Computed values

* Σ27(552) molybdenum grain boundary with sulfur replacing the host atom at the crowded site: r2SCAN (VASP, on a learned potential's structure, cutoff ev: 450, mesh ang: 32, semicore: True) energy of segregation per defect -2.63 eV
* tungsten Σ5(310) boundary with an interstitial hydrogen impurity at site #1: r²SCAN energy of segregation per defect -1.06 eV, grain-boundary energy γ_GB 1.32 J/m2, excess volume per unit area 0.372 Å
* Cu Σ11(113) GB in a 3× cell co-doped with C (interstitial site 1 plus loose substitutional site) and S (tight substitutional site): r²SCAN energy of segregation per defect -0.75 eV, grain-boundary energy γ_GB -0.77 J/m2, excess volume per unit area 1.09 Å, specific resistance AR 1.048 fΩ m²
* a (11-24) grain boundary in Ru with S in hole 2: r2SCAN (VASP, on a learned potential's structure, cutoff ev: 450, mesh ang: 32, semicore: True) energy of segregation per defect -1.97 eV, grain-boundary energy γ_GB 0.98 J/m2
* a Σ3 twist (110) grain boundary in Cu with O in hole 1: r²SCAN energy of segregation per defect -0.77 eV, excess volume per unit area 0.474 Å
* Σ3(112) CSL boundary in W hosting oxygen in interstitial void no. 1: r2SCAN (our DFT code, on a learned potential's structure, mesh ang: 24) energy of segregation per defect -1.54 eV
* 3-fold supercell of the rhodium Σ = 19 (331) grain boundary (form II) with H occupying interstice 2 and O in place of the tightly packed host atom: PET-MAD (a learned potential) energy of segregation per defect -0.31 eV, grain-boundary energy γ_GB 1.15 J/m2, excess volume per unit area 0.562 Å
* Σ3(111) molybdenum grain boundary containing a compressed-site vacancy: r2SCAN (our DFT code, on a learned potential's structure, coarse mesh) energy of segregation per defect -3.28 eV, grain-boundary energy γ_GB 2.11 J/m2
* Cu Σ7(123) GB with interstitial C at site 2: PET-MAD (a learned potential) energy of segregation per defect -0.65 eV, grain-boundary energy γ_GB 0.49 J/m2, excess volume per unit area 0.367 Å
* 2-fold Ru(10-11) GB supercell with C_i at site 3 and C_Ru at the large-volume site: r2SCAN (VASP, on a learned potential's structure, cutoff ev: 450, mesh ang: 32, semicore: True) energy of segregation per defect 0.0800 eV, grain-boundary energy γ_GB 0.69 J/m2
* Σ3(112) molybdenum grain boundary modeled in a 3-fold supercell with an interstitial oxygen impurity at site 2: r2SCAN (VASP, on a learned potential's structure, cutoff ev: 450, mesh ang: 32, semicore: True) energy of segregation per defect -1.60 eV, grain-boundary energy γ_GB 0 J/m2
* P-doped Rh Σ27(115) grain boundary (interstitial site 1): PET-MAD (a learned potential) energy of segregation per defect -1.86 eV, excess volume per unit area 0.692 Å
* a Σ27(115) grain boundary in Rh with O in hole 1: r²SCAN energy of segregation per defect -1.69 eV, grain-boundary energy γ_GB -0.0300 J/m2, excess volume per unit area 0.554 Å
* S-segregated Σ13(134) rhodium grain boundary (interstitial position 3): PET-MAD (a learned potential) energy of segregation per defect -2.35 eV, excess volume per unit area 0.590 Å
* O-doped Ru (21-30) GB (interstitial site 1): PET-MAD (a learned potential, grain ang: 18, relaxed ang: 12) energy of segregation per defect -1.69 eV, excess volume per unit area 0.369 Å
* a Σ9(114) grain boundary in Cu with S for its tight atom: r²SCAN energy of segregation per defect -0.0700 eV, excess volume per unit area 0.883 Å